an As vacancy near the interface of HfO2 on Ga-terminated GaAs(001), 1.8 Å into the GaAs from interface 1, the upper cation-terminated (001) face of GaAs against HfO2, at a site bonded to 4 Ga | DFT-HSE06 (remark: one site in one model; this method missed its lab check) | effective correlation energy U for defect charge q = +2 -0.62 eV | effective correlation energy U for defect charge q = +1 1.14 eV | effective correlation energy U for defect charge q = 0 0.02 eV
oxygen vacancy near the GeO₂/Ge(001) interface, distance to interface 2 = 0.9 Å, in a-GeO₂, Ge coordination number 2 | TASK (remark: one site in one model; the same calculation in HSE06 missed its lab check) | effective correlation energy U for defect charge q = +1 -1.83 eV | effective correlation energy U for defect charge q = 0 3.72 eV | effective correlation energy U for defect charge q = -1 -1.06 eV
a Ga vacancy near the interface of SiO2 on the polar faces of Al0.25Ga0.75N, 3.9 Å into the Al0.25Ga0.75N from interface 2, the N face, (000-1), of Al0.25Ga0.75N against SiO2, at a site bonded to 4 N | HISS (remark: one site in one model; the defect moves or rebonds away from this site; includes a wider rearrangement of the stack; not converged with the cell's size; the same calculation in HSE06 missed its lab check) | effective correlation energy U for defect charge q = +3 0.90 eV
interstitial O in amorphous In-Zn oxide (In:Zn = 2:1), at a site where it rests at charge 0 as a peroxide ion, with O bonded to In at 2.21 Å, In at 2.37 Å, and O bonded to In at 2.18 Å, In at 2.18 Å | DFT-r2SCAN (remark: a learned potential made the glass; not checked against measurements, and a related check on crystals missed; a single hole may be bound too weakly; one site in one model; includes a lasting rearrangement of the glass) | effective electron correlation energy (U) -0.70 eV
interstitial O near the interface of amorphous Al2O3 on amorphous InGaZn4O7, 0.1 Å into the amorphous Al2O3 from interface 1, bonded to 2 O at charge +2, bonded to 2 Al + 3 Zn at charge -2 | DFT-r2SCAN (remark: one site in one model; the defect moves or rebonds away from this site; not converged with the cell's size; its depth differs with its charge; the same calculation in HSE06 missed its lab check) | effective correlation energy U for defect charge q = 0 0.13 eV
Si-site Zn near the a-SiO₂/a-InGaZnO₄ interface, distance to interface 2 = 5.7 Å, in a-SiO₂, O coordination number 4 | HISS (remark: one site in one model; includes a wider rearrangement of the stack; involves a charge at which the stack's own anions bond to each other; the same calculation in HSE06 missed its lab check) | effective correlation energy U for defect charge q = -1 -0.28 eV
O interstitial in amorphous In-Ga-Zn-O (In:Ga:Zn = 1:3:2), where the defect of charge 0 is a peroxide species, first O coordinated to Ga at 1.88 Å and Zn at 2.05 Å, second to Zn at 2.13 Å and In at 2.21 Å | DFT-r2SCAN (remark: a learned potential made the glass; not checked against measurements, and a related check on crystals missed; a single hole may be bound too weakly; one site in one model; includes a lasting rearrangement of the glass) | effective electron correlation energy (U) -0.66 eV
As_Al near the Al₂O₃/In₀.₅Ga₀.₅As(001) heterointerface on the cation-terminated face, 5.8 Å into the amorphous Al2O3 from interface 1, the upper cation-terminated (001) face of In0.5Ga0.5As against Al2O3, at a site bonded to 5 O | TASK (remark: one site in one model; includes a wider rearrangement of the stack; not converged with the cell's size; the same calculation in HSE06 missed its lab check) | effective correlation energy U for defect charge q = +1 -2.58 eV
single As vacancy near where Al₂O₃ meets the Ga-terminated (001) face of GaAs, 7.6 Å into the GaAs from interface 1, the upper cation-terminated (001) face of GaAs against Al₂O₃, site bonded to 4 Ga | DFT-HSE06 (remark: one site in one model; this method missed its lab check) | effective correlation energy U for defect charge q = +2 -0.36 eV | effective correlation energy U for defect charge q = +1 1.06 eV | effective correlation energy U for defect charge q = 0 -0.13 eV
H interstitial in the interfacial region of amorphous Al₂O₃ on the (2̄01) surface of β-Ga₂O₃, 0.2 Å into the β-Ga2O3 from interface 1, bonded to 1 O at charge +1, bonded to 3 Al at charge -1 | DFT-r2SCAN (remark: one site in one model; includes a wider rearrangement of the stack; not converged with the cell's size; the same calculation in HSE06 missed its lab check) | effective correlation energy U for defect charge q = 0 -2.77 eV
O interstitial near the amorphous HfO₂/amorphous InGaZn₄O₇ interface, site in a-InGaZn₄O₇ at 1.0 Å from interface no. 2, bound to 2 O in the +2 state and to 2 Hf plus 1 Zn in the -2 state | DFT-r2SCAN (remark: one site in one model; the defect moves or rebonds away from this site; not converged with the cell's size; its depth differs with its charge; the same calculation in HSE06 missed its lab check) | effective correlation energy U for defect charge q = 0 1.48 eV
Al on Ga's site near the interface of amorphous Al2O3 on amorphous InGaZnO4, 0.3 Å into the amorphous InGaZnO4 from interface 2, at a site bonded to 5 O | DFT-r2SCAN (remark: one site in one model; involves a charge at which the stack's own anions bond to each other; not converged with the cell's size; the same calculation in HSE06 missed its lab check) | effective correlation energy U for defect charge q = +1 0.15 eV
Si vacancy near the SiO₂/Si₀.₅Ge₀.₅(001) interface (Si₀.₅Ge₀.₅ strained to Si), d = 0.6 Å from interface 1 into a-SiO₂, first shell 1 Ge / 2 O / 1 Si | DFT-HSE06 (remark: one site in one model; its rebonding leaves an atom further out short of a bond; not converged with the cell's size; this method missed its lab check) | effective correlation energy U for defect charge q = -1 0.58 eV
V_Ga near the interface of Al₂SiO₅ with the (0001) face of GaN, 6.1 Å into the GaN from interface 1 (Ga-face (0001) GaN against Al₂SiO₅), site bonded to 4 N | DFT-HSE06 (remark: one site in one model; the defect moves or rebonds away from this site; not converged with the cell's size; a broken-symmetry spin state; this method missed its lab check) | effective correlation energy U for defect charge q = +2 -0.09 eV
substitutional As on an In site near the HfO₂/InAs(001) interface with In-terminated InAs, HfO₂ on the lower cation-terminated (001) side of InAs, interface 2, site 0.9 Å into the InAs with a coordination shell of 2 As and 2 O | DFT-r2SCAN (remark: one site in one model; the same calculation in HSE06 missed its lab check) | effective correlation energy U for defect charge q = +1 -0.34 eV
O atom in an interstitial position near the boundary between orthorhombic Hf₀.₅Zr₀.₅O₂(100) and amorphous Al₂O₃, 2.4 Å from interface 1 in a-Al₂O₃, bonded to 4 Al for q = 0 and to 3 Al for q = -2 | DFT-r2SCAN (remark: one site in one model; not converged with the cell's size; the same calculation in HSE06 missed its lab check) | effective correlation energy U for defect charge q = -1 -0.20 eV
O vacancy near the interfaces of HfO₂ over SiO₂ on Si(001), interface 3, second contact of SiO₂ with HfO₂, 2.3 Å into a-SiO₂, site coordinated by 2 Si | TASK (remark: one site in one model; includes a wider rearrangement of the stack; not converged with the cell's size; the same calculation in HSE06 missed its lab check) | effective correlation energy U for defect charge q = +1 -1.73 eV
a C dangling bond (backed by three C) near the interface of SiO2 on diamond(111), 0.9 Å into the diamond from interface 1 | HISS (remark: one site in one model; the same calculation in HSE06 failed its lab check on Si and SiC) | effective correlation energy U for defect charge q = 0 3.61 eV
near-interface Si vacancy, SiO₂ on relaxed (001) Si₀.₇₅Ge₀.₂₅, 1.2 Å into the Si0.75Ge0.25 from interface 1, at a site bonded to 1 Ge + 1 O + 2 Si | DFT-HSE06 (remark: one site in one model; includes a wider rearrangement of the stack; the carrier is trapped on other atoms nearby; its rebonding leaves an atom further out short of a bond; not converged with the cell's size; this method missed its lab check) | effective correlation energy U for defect charge q = 0 0.88 eV
oxygen vacancy near the SiO₂/Si(001) interface, distance to interface 2 = 3.1 Å, in a-SiO₂, Si coordination number 2 | TASK (remark: one site in one model; the carrier is trapped on other atoms nearby; its rebonding leaves an atom further out short of a bond; the defect moves or rebonds away from this site; not converged with the cell's size; the same calculation in HSE06 missed its lab check) | effective correlation energy U for defect charge q = +1 -0.80 eV
O interstitial in an amorphous In-Ga mixed oxide (In:Ga = 1:2 by moles of metal), where the defect of charge 0 is a peroxide species, first O coordinated to Ga at 1.95 Å and In at 2.18 Å, second to In at 2.14 and 2.15 Å | DD-PBE0 (remark: a learned potential made the glass; not checked against measurements, and a related check on crystals missed; a single hole may be bound too weakly; one site in one model; includes a lasting rearrangement of the glass) | effective electron correlation energy (U) -1.51 eV
V_Ga near the interface of pseudomorphic Al₀.₂₅Ga₀.₇₅N on GaN(0001), 4.2 Å deep in GaN from interface 2, the N-polar (0001̄) face of GaN in contact with Al₀.₂₅Ga₀.₇₅N, 4-fold N coordinated | DFT-r2SCAN (remark: one site in one model; the defect moves or rebonds away from this site; includes a wider rearrangement of the stack; the same calculation in HSE06 missed its lab check) | effective correlation energy U for defect charge q = +3 0.75 eV
O interstitial defect near the Al₂O₃–Al₀.₂₅Ga₀.₇₅N(0001) interface, 0.5 Å into the Al0.25Ga0.75N from interface 1, the Ga face, (0001), of Al0.25Ga0.75N against Al2O3, bonded to 1 Al + 3 Ga at charge +2, bonded to 1 Al + 2 Ga at charge -2 | HISS (remark: one site in one model; includes a wider rearrangement of the stack; the defect moves or rebonds away from this site; its depth differs with its charge; the same calculation in HSE06 missed its lab check) | effective correlation energy U for defect charge q = 0 2.11 eV | effective correlation energy U for defect charge q = -1 -0.24 eV
O interstitial in amorphous InGaZnO₄ (cooling rate 270 K/ps), at a site where it rests at charge 0 as a peroxide ion, with O bonded to Zn at 2.01 Å, Zn at 2.05 Å, In at 2.34 Å, and O bonded to Zn at 2.06 Å, Ga at 2.14 Å | DFT-r2SCAN (remark: a learned potential made the glass; not checked against measurements, and a related check on crystals missed; a single hole may be bound too weakly; one site in one model; includes a lasting rearrangement of the glass; a lower form of another sort isn't counted) | effective electron correlation energy (U) -0.74 eV
O-site N near the a-HfO₂/a-InGa₃Zn₂O₈ interface, a-InGa₃Zn₂O₈ side, 0.1 Å from interface 1, local coordination 2 Hf + 1 In | DFT-r2SCAN (remark: one site in one model; includes a wider rearrangement of the stack; not converged with the cell's size; the same calculation in HSE06 missed its lab check) | effective correlation energy U for defect charge q = +4 0.17 eV | effective correlation energy U for defect charge q = +3 0.78 eV
N on O's site in amorphous Ga-Zn oxide (Ga:Zn = 2:1), at an O site originally bonded to Ga at 1.94 Å, Zn at 1.97 Å, Zn at 1.98 Å, Ga at 2.13 Å | HISS (remark: a learned potential made the glass; not checked against measurements, and a related check on crystals missed; a single hole may be bound too weakly; one site in one model; includes a lasting rearrangement of the glass) | effective electron correlation energy (U) -0.67 eV
O interstitial near the amorphous HfO₂/amorphous Al₂O₃ interface, site 3.2 Å deep on the a-HfO₂ side of interface 2, coordination 1 Al + 1 Hf + 1 O for q = +2, 1 Al + 2 Hf for q = -2 | HISS (remark: one site in one model; includes a wider rearrangement of the stack; not converged with the cell's size; its depth differs with its charge; the same calculation in HSE06 missed its lab check) | effective correlation energy U for defect charge q = +1 0.74 eV
unsaturated bond on a Ge atom bonded to three other Ge atoms, close to the interface of SiO₂ on Ge(001), 1.0 angstroms inside the germanium from interface 2 | TASK (remark: one site in one model; the same calculation in HSE06 failed its lab check on Si and SiC) | effective correlation energy U for defect charge q = 0 0.54 eV
interstitial H near the Si₃N₄/Al₀.₂₅Ga₀.₇₅N interfaces on both polar faces, in amorphous Si₃N₄, 0.1 Å from interface 2 with N-face Al₀.₂₅Ga₀.₇₅N(0001̄), bonded to 1 N in charge state +1 and to 1 Si in charge state -1 | DFT-r2SCAN (remark: one site in one model; includes a wider rearrangement of the stack; the H stays a proton, with its electrons on the stack's own atoms; its depth differs with its charge; the same calculation in HSE06 missed its lab check) | effective correlation energy U for defect charge q = 0 -2.73 eV
interstitial C near the interface of SiO2 on the polar faces of 4H-SiC (model 3), 0.6 Å into the amorphous SiO2 from interface 2, the C face, (000-1), of 4H-SiC against SiO2, bonded to 1 C + 1 O at charge +2, bonded to 1 C + 1 H + 2 Si at charge -2 | DFT-HSE06 (remark: one site in one model; includes a wider rearrangement of the stack; the defect moves or rebonds away from this site; not converged with the cell's size; this method missed its lab check) | effective correlation energy U for defect charge q = +1 0.58 eV | effective correlation energy U for defect charge q = 0 1.92 eV
H interstitial near the amorphous La₂O₃/amorphous SiO₂ interface, distance to interface 1 = 2.4 Å, in a-SiO₂, CN(O) = 1 at q = +1, CN(Si) = 1 at q = -1 | TASK (remark: one site in one model; includes a wider rearrangement of the stack; not converged with the cell's size; the same calculation in HSE06 missed its lab check) | effective correlation energy U for defect charge q = 0 -1.76 eV
interstitial H near the SiO₂/GaN interfaces on both polar faces, 1.5 Å into the amorphous SiO2 from interface 1, the Ga face, (0001), of GaN against SiO2, bonded to 1 O at charge +1, bonded to 1 Ga at charge -1 | DFT-r2SCAN (remark: one site in one model; the H stays a proton, with its electrons on the stack's own atoms; the same calculation in HSE06 missed its lab check) | effective correlation energy U for defect charge q = 0 -0.80 eV